First-principles data

crystal; space group; case; method; result
Mg2ZnN2; C2/m; (100) surface, 18.5 Å film; rev-vdW-DF2; ionization potential 4.54 eV
Mn5Si3-type Y5Si3; -; W_Si, 1/12 substitution; DFT (r2SCAN); DOS near EF (about ±0.4 eV) 0.605 states/eV per atom